## BN (P63mc), I3 (T2) stacking fault on (0001), repeated every 50 Å
HSE06 on r²SCAN geometries results
calculated band gap of the unfaulted crystal: 6.521 eV

## N-doped Si (Fd-3m, 3.12 at.% substitutional N, 1.5×10²¹ cm⁻³), neutral dopants in a periodic supercell, lattice constants fixed at the undoped r2SCAN values, 3m site symmetry, without SOC
r²SCAN results
remark: not checked against measurements; another form is close in energy, and other methods may prefer it
mag. moment/dopant: 1 μ_B
magnetisation projected onto the N atom: 0.06 μ_B
mag. moment on the atoms bonded to N: 0.23 μ_B

## OH-terminated amorphous TiO₂ (4.1 OH nm⁻²), reaction O-[C6H11]* + Hf(NMe2)4 → O-Hf(NMe2)3* + [C6H11]NMe2 (Hf(NMe2)4 = tetrakis(dimethylamido)hafnium) at a full inhibitor layer of 3-hexyne (bound by hexyne + H* → C6H11*; 2.7 per nm²), 1.46 nm² supercell, gas pressure 10 Pa
transition-state theory on r²SCAN+rVV10 results
remark: not checked against measurements; one patch of a glass that a learned potential made; with estimated vibrations
log10 of the net rate per site in s⁻¹ at 150 °C, for this reaction in the absence of competing ones: -9.0
log10 of the net rate per site in s⁻¹ at 250 °C, for this reaction in the absence of competing ones: -8.5
log10 of the net rate per site in s⁻¹ at 350 °C, for this reaction in the absence of competing ones: -8.1

## a-InGaZnO (In:Ga:Zn = 1:1:4), Zn atom (bonded to 4 O; 3.23 Å from the defect) at an O vacancy (charge +2; the missing O was bonded to 1 In, 1 Ga and 2 Zn; nearest metals Ga at 2.0 Å, Zn at 2.1 Å, Zn at 2.6 Å, In at 2.7 Å and Zn at 3.2 Å)
HSE06 on r²SCAN geometries results
remark: such values missed their lab check; a learned potential made the glass; includes a lasting rearrangement of the glass
C_Q (e²qQ/h) of ⁶⁷Zn: -18.2 MHz

## O interstitial in an amorphous Al₂O₃ stack between TiN(001) electrodes with 5.2 nm⁻² excess O, distance to the outermost electrode plane 1.7 Å, interface 1, sheet density 8.6×10¹³ cm⁻²
HSE results
remark: one site in one model; the defect moves or rebonds away from this site; includes another atom's leaving its site; includes a wider rearrangement of the stack; not checked against measurements
E_f(E_F,electrode) relative to molecular O₂: -2.01 eV

## elementary step MoOCl₂* → MoCl₂* + O* on Si-terminated MoSi₂(101̄1) (hexagonal phase)
rev-vdW-DF2 results
d_TS(Mo-O), breaking bond: 2.75 Å
magnitude of the imaginary frequency at the transition state in the rigid-slab approximation: 122 cm-1
net adsorbate charge at the transition state from Bader analysis: -1.98 e
zero-point vibrational energy correction to the forward reaction barrier: -0.02 eV

## two-atom system of uncharged Ga and Pb in free space, state: lowest found, energy reference: free atoms
scalar-relativistic PBE0 results
remark: not checked against measurements
two-body interaction energy at 0.8 Å separation: 554.4 eV
two-body interaction energy at 0.9 Å separation: 343.0 eV
two-body interaction energy at 1 Å separation: 214.1 eV

## bare RuAl(110) surface, C atom (in C5H16NSi2; bonded to 3 H and Si; one of 5 alike) of reacted SiMe3(NHSiMe3) (split into C5H16NSi2 (on Ru) and CH3 (on Ru)), adsorbate coverage of 1.00 per nm²
RPBE ΔSCF on r²SCAN+rVV10 geometries results
remark: not checked against measurements; other products may be lower
core-level C 1s binding-energy shift (relative to C bonded to 3 H and Si in gaseous SiMe3(NHSiMe3), after adding the adsorbate-free surface's work function): -0.74 eV

## a-Ga-Zn-O (cation ratio Ga:Zn = 5:1), Ga atom (neighbours O at 1.80, 1.85 and 1.90 Å; H at 1.58 Å; nearest metal Ga at 3.08 Å; 1.58 Å from the defect) at an O vacancy holding one H (charge +1; as H on metal; the missing O was bonded to 3 Ga; nearest metals Ga at 1.8 Å, Ga at 2.0 Å, Ga at 2.0 Å, Zn at 3.2 Å and Ga at 3.4 Å)
HSE06 ΔSCF on r²SCAN geometries results
remark: not checked against measurements; a learned potential made the glass; includes a lasting rearrangement of the glass; without the cell's charged background, about 0.2 eV higher per unit of positive charge
gallium 2p core-level binding energy minus its mean value in the film without defects: -0.13 eV

## clean Mo(110), H2 adsorbed on a full inhibitor layer of acetylacetone (enol) (bound by Hacac → C5H7O2* + ½ H2; 3.3 per nm²), slab cell with a surface area of 1.54 nm²
rev-vdW-DF2//r²SCAN+rVV10 results
remark: r2SCAN+rVV10 missed its lab check on layers' densities and losses
energy of molecular adsorption, with negative values meaning bound: -0.06 eV

## gas-phase formation of W(CH₃O)Cl₅ and HCl from WCl₆ and CH₃OH by protonolysis
ωB97M-V//ωB97X-D3(BJ) (ωB97X-V for some structures) results
remark: this method missed its lab check on activation energies; part of the path wasn't followed, so the barrier may be higher
Δ‡H at 298 K (singlet PES, referenced to separated reactants): 59.5 kJ/mol

## NH_ads on copper (111)
rev-vdW-DF2 results
shortest interfacial N–Cu bond, adsorbate N to surface Cu: 1.90 Å
intra-adsorbate N–H bond length: 1.02 Å

## clean W(110), Sn atom (in C4H12N2Sn; bonded to 2 N, and to 4 W of the surface) of reacted Sn(NMe2)4 (split into C4H12N2Sn (on W) and 2 × C2H6N (on W)), adsorbate coverage of 0.88 per nm²
r²SCAN ΔSCF on r²SCAN+rVV10 geometries results
remark: not checked against measurements; other products may be lower
core-level Sn 3d5/2 binding-energy shift (relative to Sn bonded to 4 N in gaseous Sn(NMe2)4, after adding the adsorbate-free surface's work function): -1.35 eV
initial-state part of the Sn 3d5/2 shift (relative to Sn bonded to 4 N in gaseous Sn(NMe2)4, after adding the adsorbate-free surface's work function): 1.37 eV
final-state (screening) part of the Sn 3d5/2 shift (relative to Sn bonded to 4 N in gaseous Sn(NMe2)4, after adding the adsorbate-free surface's work function): -2.72 eV

## outward diffusion of H at the Rh(110) surface, 1.6 H atoms/nm², from its most stable site up to 2.15 Å deep to that on the surface
BEEF-vdW on rescaled rev-vdW-DF2 geometries results
overall energy barrier without zero-point correction: 0.04 eV

## HfO₂ (polar orthorhombic, Pca2_1) co-doped with Gd on 6.25% and Ce on 3.12% of cation sites, with charge-compensating vacancies on 1.56% of the O sublattice, σ = 0, Hf₂₉Gd₂CeO₆₃ SQS (one configuration), homogeneous P reversal through Pbcm, O anions traversing the metal planes
GGA-PBEsol results
remark: not checked against measurements
polarization switching barrier: 158.1 meV per formula unit
ΔE(reversed − initial), same dopant site occupancy: 16.7 meV per formula unit
half the switched polarization along c: 68.5 μC/cm2

## dopant–vacancy pair (La on the Hf site, O vacancy) at the head-to-tail 90° (011) domain wall in the Pca21 phase of Hf₀.₅Zr₀.₅O₂, a twin that exchanges b and c, by the operation (a,c,b), cations ordered in planes that alternate along a, charge +1, defect at (0, 0, 0) and (0.25, -0.25, -0.25) of the non-polar parent's cell, 3-fold O site, one defect per 75 Å² of wall, wall moving with oxygen staying in its cation tetrahedron
PBEsol on r²SCAN+rVV10 geometries results
remark: not checked against measurements; the periodic cell distorts the wall's potential step; the wall slides freely from some places; only estimated from the clean wall's barrier; uncorrected for its images' field, which can attract the wall
overall energy barrier for the domain wall to pass the defect, easier direction: 0.653 eV
overall DW propagation barrier across the defect site (harder direction): 0.653 eV

## Si₂H₆ on Ni/Si-terminated NiSi(111) with preadsorbed acac (1.9 nm⁻²), 1.54 nm² cell, acac: acetylacetonate
RPBE//rev-vdW-DF2 results
remark: the same calculation in rev-vdW-DF2 missed its lab check on clean surfaces; an adsorbed state may be short-lived; the clean surface's cell may differ in width; it binds differently on the clean surface
adsorption energy penalty vs. the clean surface (positive = weaker binding): -0.10 eV

## a-InGaZnO (In:Ga:Zn = 2:1:1), O atom (neighbours Zn at 1.86 Å (which has 3 O), In at 2.19 Å (5 O), In at 2.28 Å (5 O), In at 2.47 Å (6 O); 3.86 Å from the defect) at an O vacancy (charge 0; the missing O was bonded to 3 In and 1 Ga; nearest metals In at 1.5 Å, In at 1.9 Å, Ga at 2.4 Å, In at 2.8 Å and Zn at 3.2 Å), broadening of 1 eV, energy axis shifted so the ZnO peak matches experiment
LAK with a full core hole on r²SCAN geometries results
remark: such values missed their lab check; a learned potential made the glass; includes a lasting rearrangement of the glass
O K-edge absorption threshold (taken at a cross-section of 0.25 Mb): 531.43 eV
centre of gravity of the oxygen K-edge X-ray absorption spectrum over 528–548 eV: 538.13 eV
O K-edge XAS peak position (1st of 3 peaks): 533.3 eV
O K-edge XAS peak position (peak 2 of 3): 536.6 eV
O K-edge absorption peak energy (3rd of 3 peaks): 544.0 eV

## amorphous In-Ga-Zn oxide (In:Ga:Zn = 1:3:2), Zn atom (bonded to 3 O; to 4 O without the defect; 1.45 Å from the defect) at an O vacancy (charge 0; the missing O was bonded to 1 In, 1 Ga and 2 Zn; nearest metals Ga at 1.4 Å, Zn at 1.4 Å, In at 2.5 Å, Zn at 2.7 Å and Zn at 3.4 Å)
r²SCAN results
remark: not checked against measurements; a learned potential made the glass; with the core hole its sign may differ
initial-state ΔBE(Zn 1s) vs. the Zn mean in the defect-free film: 0.91 eV
defect-induced initial-state shift in the Zn 1s binding energy of the same atom: 0.51 eV

## (Zn, Nb)-codoped w-GaN with Zn on 4.17% and Nb on 2.08% of cation sites, 0 GPa, Ga₄₅Zn₂NbN₄₈ quasirandom supercell, single configuration, one polar domain
r²SCAN+rVV10 results
remark: not checked against measurements
elastic stiffness coefficient c11 (Voigt notation): 352 GPa
elastic stiffness coefficient c12 (Voigt notation): 136 GPa
elastic stiffness coefficient c13 (Voigt notation): 101 GPa
elastic stiffness coefficient c33 (Voigt notation): 384 GPa
elastic stiffness coefficient c44 (Voigt notation): 92 GPa

## amorphous Al3O3N, one H2 molecule, at one cell's lowest site, centred 2.54 Å from the nearest atom of the undisturbed glass, closest contact H to O 2.24 Å
r²SCAN+rVV10 results
remark: not checked against measurements; a learned potential made the glass; for the intact gas, which may also react with the glass
dissolution energy (referenced to the free gas, negative if favorable): 0.03 eV
ZPE term in the dissolution energy: 0.14 eV

## O on N's site in a stack of amorphous HfO2 between TiN(001) electrodes, 4.2 Å inside the electrode from interface 1, at a site bonded to 6 Ti, 8.6×10¹³ per cm²
HSE results
remark: one site in one model; only its sign was checked against measurements
ΔΦ_B,n (> 0 when the effective work function increases): 0.00 eV

## an isolated pair of neutral Cd and Re atoms, lowest electronic state found, the interaction energy over the bare nuclei's repulsion
scalar-relativistic r²SCAN results
remark: not checked against measurements
screening function φ(0.4 Å): 0.0618
screening function φ(0.45 Å): 0.0481
screening function φ(0.5 Å): 0.0379
screening function φ(0.6 Å): 0.0247
screening function φ(0.7 Å): 0.0165
screening function φ(0.8 Å): 0.0111

## monoclinic HfO2 (P21/c), Pb on Hf's site, in its lowest form at each charge
HSEsol results
remark: not checked against measurements
(−2/0) thermodynamic transition level above the valence band edge: 3.33 eV
dε(0/-2)/dP, referenced to the VBM: 44 meV/GPa
linear pressure coefficient of E_CBM − ε(0/-2): -33 meV/GPa

## oxygen vacancy (V_O) in amorphous gallium zinc oxide with Ga:Zn = 1:2, independent structural model 4 with 156 atoms
r²SCAN results
remark: a learned potential made the glass; not checked against measurements; the RPA puts such levels lower in energy
+2/0 transition level depth below the conduction band edge, from the global-minimum site of each charge state: -0.17 eV

## a-InGaZnO (In:Ga:Zn = 2:1:3), O atom (neighbours Zn at 1.94 Å (which has 4 O), Zn at 1.99 Å (4 O), In at 2.10 Å (6 O), In at 2.25 Å (5 O); 2.75 Å from the defect) at an O vacancy holding one H (charge -1; as H on metal; the missing O was bonded to 2 In and 1 Zn; nearest metals Zn at 1.8 Å, In at 2.1 Å, In at 2.3 Å, In at 3.3 Å and In at 3.4 Å)
r²SCAN results
remark: such values missed their lab check; a learned potential made the glass; metals trap two of the electrons, and in HSE06 such forms are almost never as stable as charge +1; includes a lasting rearrangement of the glass
¹⁷O quadrupole coupling constant (C_Q): -2.20 MHz
EFG asymmetry parameter η: 0.41

## Al(CH₃)₂Cl* dissociation into Al(CH₃)Cl* and CH₃* on Ni(111)
harmonic transition-state theory on r²SCAN+rVV10//rev-vdW-DF2 results
remark: the same calculation in rev-vdW-DF2 missed its lab check on barriers; a bond is so stretched that an adsorbate may be little more than its pieces; a pose with a barely broken bond is lower; it probably has a faster way to split
200 °C forward rate constant, log10(k/s⁻¹): 12.6
300 °C forward rate constant, log10(k/s⁻¹): 12.5
400 °C forward rate constant, log10(k/s⁻¹): 12.4

## Si on Se's site in free-standing monolayer InSe
HSE results
remark: such sites, shapes and spins missed their lab check
total spin moment, charge state -2: 0.0 μ_B
Si–In bond length to the nearest neighbor (q = -2): 2.59 Å
Si Bader charge, charge state -2: -0.26 e

## SiGe (F-43m) with N replacing 1.56% of the Ge atoms (3.7×10²⁰ cm⁻³), ordered alloy, periodic array of neutral dopants, at the undoped r2SCAN lattice, a competing form, site symmetry -43m
r²SCAN results
remark: not checked against measurements
ΔE relative to the most stable form with 3m site symmetry: 0.32 eV
interatomic distance from N averaged over its first nearest neighbors (1NN): 2.048 Å
off-centre displacement of nitrogen: 0.00 Å

## InGaZnO4 (P2/m), S on O's site, with its cations ordered, on the O site with 1 Ga + 3 In neighbours at a mean 2.15 Å, net spin 0 μB at charge +6 and 1 μB at charge +5, in a metastable form at charge +6
HSE06 + one-dimensional multiphonon theory results
remark: it has rearranged away from the named sites; the same atoms are lower as another defect; one charge is never the lowest (negative U); an unsure charge correction; the carrier changes its orbital on the way; from an extrapolated curve; near or past the s-wave limit, so it only shows fast capture; such values missed their lab check badly, and real capture can be far faster
direct nonradiative multiphonon electron capture cross section at T = 300 K, initial charge state +6: 1.1e-12 cm²
direct nonradiative multiphonon electron capture cross section at T = 150 K, initial charge state +6: 2.6e-12 cm²
direct nonradiative multiphonon electron capture cross section at T = 450 K, initial charge state +6: 6.4e-13 cm²
C_n (300 K, direct multiphonon capture, defect charge q = +6 before capture): 2.6e-05 cm³/s
apparent activation energy for thermally activated electron capture, from σ_n(T) near 300 K, capture at charge +6: -0.03 eV

## gas-phase dissociation Ni(CO)3(SMe2)⁺ → Ni(CO)3 + Me2S⁺
ωB97M-V//ωB97X-D3(BJ) results
remark: not checked against measurements; the double hybrid and the other functionals disagree
ΔE_diss(0 K): 2.50 eV

## α-cristobalite SiO₂(101) surface with 4.9 single silanol groups per nm², surface O atom (bonded to Si, and to Al of the adsorbate; 0.3 Å below the adsorbate-free surface's top heavy atom) beside the adsorbed product of the step O-H* + AlEt3 → O-AlEt2* + C2H6, adsorbate coverage of 0.61 per nm²
r²SCAN+rVV10 results
remark: the product may have lower forms
oxygen–silicon bond length: 1.59 Å
interatomic distance of the O-Al bond (substrate to adsorbate): 1.75 Å